According to r2SCAN, Zr2TiN2 [C2/m] has an elastic modulus c46 of -5.1 GPa. At the r2SCAN level, orthorhombic Ir1 P1 V1 [Pnma] shows an elastic modulus c44 of 108 GPa, an elastic modulus c55 of 135 GPa and an elastic modulus c66 of 103 GPa. At the r2SCAN+rVV10 level, monoclinic Ba2 Sb4 Sr3 [P21/c] shows an elastic modulus c46 of 5.0 GPa. According to r2SCAN+rVV10, InTe2 [C2/m] has an elastic modulus c46 of -0.1 GPa. According to r2SCAN, tetragonal In1 Pd2 Sc2 [P4/mbm] has an elastic modulus c11 of 168 GPa, an elastic modulus c12 of 87.6 GPa, an elastic modulus c13 of 81.9 GPa, an elastic modulus c33 of 142 GPa, an elastic modulus c44 of 43.1 GPa and an elastic modulus c66 of 43.7 GPa. At the r2SCAN+rVV10 level, rhombohedral Ac1 S2 Tl1 [R-3m] shows an elastic modulus c11 of 80.8 GPa, an elastic modulus c12 of 28.7 GPa, an elastic modulus c13 of 31.3 GPa, an elastic modulus c33 of 52.2 GPa, an elastic modulus c44 of 23.9 GPa and an elastic modulus c14 of 9.8 GPa. At the r2SCAN+rVV10 level, orthorhombic lutetium tritelluride [Cmcm] shows an elastic modulus c44 of 14.3 GPa, an elastic modulus c55 of 54.7 GPa and an elastic modulus c66 of 15.8 GPa. According to r2SCAN, rhombohedral Ag1 Pd4 Sc3 [R-3m] has an elastic modulus c11 of 181 GPa, an elastic modulus c12 of 107 GPa, an elastic modulus c13 of 86.6 GPa, an elastic modulus c33 of 190 GPa, an elastic modulus c44 of 20.2 GPa and an elastic modulus c14 of -18.8 GPa.